DFT results

MgCdO2 in Cm, No. 8, O monovacancy (VO), 2a site at (0.31, 0, 0.46) | HSE06 (remark: further charges may be stable) | transition level above valence band (+2/0) 1.31 eV | transition level below conduction band (+2/0) 1.11 eV
Dy2OS2 in P21/c, Mg on Dy's site, site 4e at 0.08 0.14 0.32, in the growth that favours it most | r2SCAN with HSE06 band edges (remark: further charges may be stable) | formation energy with Fermi level at valence band top (charge 0) 1.92 eV | formation energy with Fermi level at valence band top (charge -1) 2.28 eV
In2S3 in R-3c | r2SCAN | nearest neighbours (In–S) 2.57 Å
Mn2CoAl in F-43m, dilute Ru solute | r2SCAN (remark: it replaces Co) | heat of solution at saturation 0.25 eV | change of volume 5.4 Å³ per solute atom
MgCrO4 in C2/m, (110) surface, ending in O over O and Mg | r2SCAN | outer atoms move out from slab middle (O) -0.10 Å
Bi2Cu2O2TeS in P4mm, No. 99, (101)-oriented surface, Te-terminated, with O beneath | r2SCAN | work function 4.4 eV
r-BS in R-3m, F on S's site | HSE06 | transition level above valence band (+1/0) 1.09 eV | transition level below conduction band (+1/0) 1.86 eV | transition level above valence band (0/-1) 2.06 eV | transition level below conduction band (0/-1) 0.89 eV
Ti5Mn3 in P4/mmm, (001) surface, ending in Ti over Mn | r2SCAN | work function 3.5 eV
SnS1−xSex (x = 0.625) in Pnma, No. 62, disordered solid solution | r2SCAN+rVV10 | formation energy -0.5 eV/atom
BaP4Te2 in Pnma, P vacancy, site 4c at 0.38 0.25 0.12, in the growth that favours it most | r2SCAN+rVV10 with HSE06 band edges (remark: further charges may be stable) | formation energy with Fermi level at valence band top (charge +3) 1.10 eV | formation energy with Fermi level at valence band top (charge +2) 1.04 eV | formation energy with Fermi level at valence band top (charge +1) 0.38 eV | formation energy with Fermi level at valence band top (charge 0) 1.46 eV | formation energy with Fermi level at valence band top (charge -1) 2.42 eV
anosovite-type Ta3N5, Pm substitutional on Ta (PmTa), 4c site (0, 0.2, 0.25), in equilibrium with the host's decomposition products | r2SCAN with HSE06 band edges | formation energy with Fermi level at valence band top (charge +2) 2.14 eV | formation energy with Fermi level at valence band top (charge +1) 2.96 eV | formation energy with Fermi level at valence band top (charge -2) 5.79 eV
SnF4 in I4/mmm, Sb on Sn's site | r2SCAN+rVV10 with HSE06 band edges | unpaired electrons (charge +1) 0.00 | unpaired electrons (charge 0) 1 | unpaired electrons (charge -1) 0.00
Sr2RhRuO6 in R-3, No. 148, (10-11)-oriented surface, terminated by a half-occupied layer of Rh, with O beneath | r2SCAN | calculated gap at face 0.17 eV
zinc-blende CdSe in F-43m, Br on Se's site, in the growth that favours it most | r2SCAN+rVV10 with HSE06 band edges | formation energy with Fermi level at valence band top (charge +1) -1.01 eV | formation energy with Fermi level at valence band top (charge 0) 0.50 eV
CaZr2TeO8 in Cmmm, No. 65, N substitutional on O (NO), 4j site at (0, 0.28, 0.5) | DD-RSH-CAM | transition level above valence band (+1/0) 2.18 eV | transition level below conduction band (+1/0) 3.28 eV | transition level above valence band (0/-1) 3.61 eV | transition level below conduction band (0/-1) 1.84 eV
HfxTi1−xSe2 (x = 0.259) in P-3m1, No. 164, disordered solid solution | HSE06 | calculated least direct gap 0.92 eV
BaV4O9 in P2/c, No. 13, (10-1)-oriented surface, O-terminated, with O beneath, from the bulk band edges | HSE06 | ionization potential 6.8 eV
GaAl3N4 in P-43m, N vacancy | r2SCAN with HSE06 band edges | transition level above valence band (0/-1) 4.48 eV | transition level below conduction band (0/-1) 0.15 eV
cubic diamond (C), substitutional Ce (CeC) | r2SCAN with HSE06 band edges | unpaired electrons (charge +2) 0.00 | unpaired electrons (charge +1) 1 | unpaired electrons (charge 0) 0.00 | unpaired electrons (charge -1) 1
Sr5Bi3 in P63/mcm, No. 193, (10-11)-oriented surface, Sr-terminated, with Bi beneath | r2SCAN+rVV10 | work function 2.8 eV
double perovskite Ba2ScSbO6, Sb monovacancy (VSb) | r2SCAN with HSE06 band edges (remark: further charges may be stable) | unpaired electrons (charge +3) 0.00 | unpaired electrons (charge +2) 1 | unpaired electrons (charge 0) 1 | unpaired electrons (charge -1) 0.00 | unpaired electrons (charge -5) 0.00
chalcopyrite AgAlSe2 in I-42d, No. 122, F substitutional on Se (FSe) | r2SCAN with HSE06 band edges | transition level above valence band (+1/-1) 1.67 eV | transition level below conduction band (+1/-1) 0.63 eV
Ni2PtS6 in C2/m, No. 12 | r2SCAN+rVV10 | layer ionisation energy 6.27 eV | layer electron affinity 5.31 eV | layer thickness between outermost nuclei 2.52 Å | layer strain when freed -0.2 % | layer spacing in the crystal 5.46 Å | shortest contact between layers 3.58 Å
orthorhombic Cs2SO4, Li in an interstitial position (Li(i)) | r2SCAN with HSE06 band edges (remark: further charges may be stable) | unpaired electrons (charge +1) 0.00 | unpaired electrons (charge 0) 1
GdRhSi in Pnma, (100) surface, ending in half a plane of Gd over half a plane of Gd and Rh | r2SCAN | moment within spheres of topmost atoms (Gd) 7.12 μB
Pd7Se2 in P21/c, (100) surface, ending in Pd over Se | r2SCAN | work function 4.9 eV
Ba3Pt2O7 in Cc, No. 9, (010)-oriented surface, BaO-terminated, with BaPt beneath | r2SCAN | outer atoms move out from slab middle (O) -0.34 Å | outer atoms move out from slab middle (Ba) -0.14 Å
Ca4MgAu in F-43m, No. 216, (110)-oriented surface, terminated by 5 Ca, with Au beneath and, on the other side, Mg-terminated, with Ca6Mg2Au2 beneath | r2SCAN | mean surface energy 0.66 J/m² | mean tensile surface stress averaged over directions 0.2 N/m
MnCo4Ga5 in P4/mmm, (001) surface, ending in half a plane of Mn over Ga | r2SCAN | surface energy 1.5 J/m2
Ba2Cu2Cd2S5 in C2/m, No. 12, Cd on the Ba site (CdBa), under the most favorable growth conditions for the defect | r2SCAN with HSE06 band edges | formation energy with Fermi level at valence band top (charge +2) 1.84 eV | formation energy with Fermi level at valence band top (charge +1) 0.98 eV | formation energy with Fermi level at valence band top (charge 0) 1.17 eV | formation energy with Fermi level at valence band top (charge -1) 2.80 eV | formation energy with Fermi level at valence band top (charge -2) 4.63 eV
FeAs2 in Pnnm, No. 58, Ge substitutional on As (GeAs), under the most favorable growth conditions for the defect | r2SCAN with HSE06 band edges | formation energy with Fermi level at valence band top (charge -1) 1.32 eV
YbRh in Pm-3m, No. 221 | r2SCAN | volume 19 Å³/atom